Calculated properties

[optB88-vdW//r²SCAN+rVV10] amorphous Si3N4 with 4.3 NH2 and 4.3 NH per nm², reaction N-H* + Ru(EtCp)2 → N-Ru(EtCp)* + EtCpH (Ru(EtCp)2 = bis(ethylcyclopentadienyl)ruthenium) at a full inhibitor layer of benzotriazole (bound by benzotriazole + NH2* → C6H4N3* + NH3; 3.4 per nm²), 1.16 nm² cell (remark: not checked against measurements; a structure isn't fully relaxed; from a constrained structure, not a true saddle; its edge-sharing tetrahedra may be unusually reactive; one patch of a glass that a learned potential made; the slab has a lower form): transition-state energy relative to the separated reactants = 5.43 eV, activation barrier relative to the adsorbed state = 6.36 eV, ΔETS = ETS(with inhibitor) − ETS(without inhibitor), best site on each surface = 4.14 eV
[ωB97X-D3(BJ)] gas-phase ligand exchange Mo(CH2CHCH2)Cp(CO)2 + Zn(C2H5)2 → Mo(C2H5)Cp(CO)2 + Zn(CH2CHCH2)(C2H5): Mo–C bond distance (reacting bond, first reactant) = 2.20 Å, Mayer bond order (MBO) of the reactive Mo–C bond in the first reactant = 1.98, first reactant's Hirshfeld charge on molybdenum = 0.38 e, Zn–C bond length (reacting bond, second reactant) = 1.96 Å, Mayer bond order of the reacting Zn-C bond in the second reactant = 0.97, Hirshfeld charge at the Zn center of the second reactant = 0.48 e
[transition-state theory on r²SCAN-D4//PBE0-D3(BJ)] gas-phase reaction AsH2(NEt2) → AsH3 + EtN=CHMe (remark: not checked against measurements): common logarithm of the unimolecular rate coefficient in the high-pressure limit (s⁻¹), 200 °C = -20.6, common logarithm of the unimolecular rate coefficient in the high-pressure limit (s⁻¹), 300 °C = -14.7, common logarithm of the unimolecular rate coefficient in the high-pressure limit (s⁻¹), 400 °C = -10.5
[PBE0-D4//rev-vdW-DF2] the sublimation 2 ZnCl2(s) → Zn2Cl4(g), layered structure, space group P42/nmc, 2 formula units per primitive cell (remark: the same calculation in rev-vdW-DF2 missed its lab check on differences between like compounds): static-lattice sublimation energy = 209.8 kJ mol⁻¹, sublimation enthalpy ΔH_sub at 298 K = 204.9 kJ mol⁻¹
[ωB97M-V//ωB97X-D3(BJ)] gaseous FeS2, name: iron disulfide (remark: the quintet is spin-contaminated, so the true gap may differ much; a ground state's spin is unsure; spin-contaminated): electronic energy of the quintet relative to the triplet = 0.16 eV
[PBEsol] polar orthorhombic (Pca21) ZrO2 with Ga on 6.25% of the cation sites and Nb on 6.25% of the cation sites, stress-free, one quasi-random Zr28Ga2Nb2O64 cell (remark: not checked against measurements): computed band gap (counting any defect levels) = 3.19 eV
[r²SCAN] amorphous InGaZnO4 of low density (5.24 g/cm³), Ga atom (bonded to 4 O; 3.33 Å from the defect) at interstitial H (charge -1; as a hydroxyl; nearest metals Zn at 2.4 Å, Zn at 2.5 Å, Zn at 2.6 Å, In at 3.1 Å and Ga at 3.3 Å) (remark: not checked against measurements; a learned potential made the glass; metals trap two of the electrons, and in HSE06 such forms are almost never as stable as charge +1; includes a lasting rearrangement of the glass; without the cell's charged background, about 0.2 eV higher per unit of positive charge; with the core hole its sign may differ): Ga 1s binding energy shift without final-state effects, relative to the Ga average in the defect-free film = -0.29 eV, initial-state chemical shift of the Ga 1s XPS binding energy from the same atom's defect-free value = 0.34 eV
[transition-state theory on r²SCAN+rVV10] amorphous SiO2 with 4.1 OH per nm², reaction Ru(dmbd)(CO)3 → Ru(dmbd)(CO)2* + CO (Ru(dmbd)(CO)3 = tricarbonyl(2,3-dimethylbutadiene)ruthenium) at a full inhibitor layer of butylphosphonic acid (bound by BuPO3H2 + OH* → PC4H10O3* + H2O; 3.4 per nm²), 1.45 nm² cell, gas at 10 Pa (remark: not checked against measurements; from a constrained structure, not a true saddle; one patch of a glass that a learned potential made; the final products' energy is unknown; the slab has a lower form; with estimated vibrations): log10 of the net turnover frequency in s⁻¹ at 150 °C, neglecting competing reactions = -54.2, log10 of the net turnover frequency in s⁻¹ at 250 °C, neglecting competing reactions = -44.0, log10 of the net turnover frequency in s⁻¹ at 350 °C, neglecting competing reactions = -37.1
[r²SCAN+rVV10] W (110), bare, reaction Mo(NtBu)2(NMe2)2 → Mo(NtBu)(NMe2)2* + NtBu* (Mo(NtBu)2(NMe2)2 = bis(tert-butylimido)bis(dimethylamido)molybdenum) at a full inhibitor layer of acetylacetone (enol) (bound by Hacac → C5H7O2* + ½ H2; 2.7 per nm²), slab cell with a surface area of 1.48 nm² (remark: not checked against measurements; from a constrained structure, not a true saddle): transition-state energy relative to the separated reactants = 7.71 eV, activation barrier relative to the adsorbed state = 8.61 eV, ΔETS = ETS(with inhibitor) − ETS(without inhibitor), best site on each surface = 12.89 eV
[r²SCAN] Ir (Fm-3m), tin replacing iridium at the intrinsic stacking fault on the (111) plane (remark: this method missed its lab check): change in fault energy per 1% of sites, estimated for a dilute random solid solution = -19.2 mJ/m²
[harmonic transition-state theory on rev-vdW-DF2] MoCl5* → MoCl4* + Cl* on Mo(110) precovered with 10.7 H/nm², lateral cell area: 1.12 nm² (remark: this method missed its lab check on clean surfaces' barriers; the layer rearranges into a higher form than its reference, and a lower one may exist; an adsorbed state may be short-lived; it may split as it lands; a ligand has nearly left the adsorbed molecule; the saddle has no imaginary mode on a rigid slab; may be too fast, as any rise to the separated fragments isn't counted): 200 °C forward rate constant, log10(k/s⁻¹) = 12.0, 300 °C forward rate constant, log10(k/s⁻¹) = 12.0, 400 °C forward rate constant, log10(k/s⁻¹) = 12.1
[r²SCAN with a full core hole] amorphous In-Ga-Zn oxide (In:Ga:Zn = 3:1:1), O atom (neighbours In at 2.06 Å (which has 6 O), In at 2.15 Å (5 O), In at 2.19 Å (5 O)), defect-free, quenched sample 2, 1 eV broadening, energy scale calibrated to ZnO's measured peak (remark: such values missed their lab check; a learned potential made the glass): O K-edge absorption threshold (taken at a cross-section of 0.25 Mb) = 530.81 eV, O K-edge XAS centroid (528–548 eV) = 538.33 eV, energy of the 1st of 3 peaks in the oxygen K-edge X-ray absorption spectrum = 532.2 eV, E_peak (O K-edge XAS, 2nd of 3 peaks) = 538.5 eV, energy of the 3rd of 3 absorption maxima at the oxygen K edge = 542.0 eV
[HSE06-D3//r²SCAN+rVV10] octafluorocyclobutane adsorbed on bare α-Al2O3(0001), adsorbed without dissociation, 0.73/nm² (remark: not checked against measurements): ΔE_ads (negative means binding) = -0.55 eV
[PBEsol] layered perovskite Sr4Ti3O10 (Ruddlesden-Popper) with 1 La in place of Sr and 1 Al in place of Ti for every 2 formula units, lowest arrangement found, stress-free, space group C2, the ideal Ruddlesden-Popper cell's axes a ≤ b, single domain at 0 K and fixed strain (remark: the same calculation in r2SCAN+rVV10 missed its lab check; a very soft mode makes the permittivity uncertain along one axis; functionals disagree over twofold along one direction; the soft mode is very sensitive to the pseudopotentials; its symmetry isn't settled): isotropic average of the static dielectric tensor = 263, static dielectric constant along a = 620, static εr along b = 135, εc(0) = 29.2
[PBEsol] NiAl (Pm-3m), Mo on Al's site (remark: not checked against measurements): ΔEf relative to the most stable Mo site (Ni-rich limit set by E_f = 0 for a native defect) = 0.00 eV, ΔEf relative to the most stable Mo site (Al-rich limit set by E_f = 0 for a native defect) = 1.21 eV, relative formation energy of Mo (most stable site = 0) at chemical potentials midway between the two limits = 0.21 eV
[HSE06] substitutional N on the O site in amorphous In-Zn-O (In:Zn = 1:3), avg. over sites (remark: a learned potential made the glass; not checked against measurements, and a related check on crystals missed): transition level ε(+/-) measured from the VBM = 1.43 eV
[PBEsol ΔSCF on r²SCAN+rVV10 geometries] bare (0001)-oriented ruthenium surface, Mo atom (bonded to 4 N, and to 3 Ru of the surface) of intact adsorbed Mo(NMe2)4, 0.99 nm⁻² coverage (remark: not checked against measurements; less sure for a transition metal in a compound): core-level Mo 3d5/2 binding-energy shift (relative to Mo bonded to 4 N in gaseous Mo(NMe2)4, after adding the adsorbate-free surface's work function) = 0.60 eV
[r²SCAN with HSE06 band edges] zinc-blende Ge0.5Si0.5, Ir atom occupying a Ge lattice site (remark: spin-orbit coupling matters here, and is left out; less sure for a partly filled d or f shell): transition level ε(+/0) measured from the VBM = 0.35 eV, transition level ε(+/0) measured down from the CBM = 0.74 eV
[LAK on r²SCAN geometries] heavily molybdenum-doped SnO2 (P42/mnm) with 3.12% tin-site substitution (8.6×10²⁰ cm⁻³), neutral dopants on a regular lattice, r2SCAN cell of the dopant-free crystal, SOC off (remark: not checked against measurements): computed mean energy of the second-lowest majority-spin Mo d level in the gap (above the valence band edge) = 2.14 eV, computed bottom of the second-lowest majority-spin Mo d level in the gap (above the valence band edge) = 2.13 eV, computed top of the second-lowest majority-spin Mo d level in the gap (above the valence band edge) = 2.15 eV, filling of the second-lowest majority-spin Mo d level in the gap = 98 %, share on Mo of the second-lowest majority-spin Mo d level in the gap = 71 %
[PBE0-D3(BJ)/SMD//B3LYP-D4 with 12 explicit outer waters] the aqueous half-reaction [Ru(C3H2O4)(H2O)4]⁺ + e⁻ ⇌ [Ru(C3H2O4)(H2O)4], ligand, in any protonation state: malonate (remark: the method's mean absolute error on like measurements is 0.19 V): standard reduction potential vs. SHE = -0.14 V
[ωB97M-V//ωB97X-D3(BJ)] the gas-phase dissociative ionization e⁻ + CF3CF2CHF2 → C2F5⁺ + CHF2 + 2 e⁻, parent molecule: 1,1,1,2,2,3,3-heptafluoropropane: thermodynamic energy threshold E_thr at 0 K = 13.08 eV
[HISS] ordered Hf0.5Zr0.5O2 (Pc), Pt atom occupying a Hf lattice site, overall spin moment 0 μB when the defect charge is -2, 1 μB when it is -3, metastable arrangement when it is -2 (remark: it has rearranged away from the named sites; one charge is never the lowest (negative U); the host also self-traps holes; such values missed their lab check): full width at half maximum of the emission band at 0 K for hole capture at charge -3 = 0.55 eV
[r²SCAN+rVV10] V grown pseudomorphically on Mo(100), 1-ML overlayer (remark: the slab's magnetism may be an artefact): work function (WF) = 3.57 eV, shortest interfacial bond length to substrate Mo = 2.63 Å, QTAIM (Bader) charge per atom of the first layer = 0.45 e, abs(ms) per atom in the topmost layer, Hirshfeld partitioning = 2.02 Bohr magnetons, Ed − EF of the surface layer = 0.89 eV
[rev-vdW-DF2//r²SCAN+rVV10] bare InAs(110) surface, reaction Zn (adatom) + In (top layer) → Zn (top layer) + In (adatom) (an adatom's exchange into the top layer), lateral cell area of 1.57 nm² (remark: not checked against measurements): E_act = 0.88 eV, ΔE‡_rev = 1.23 eV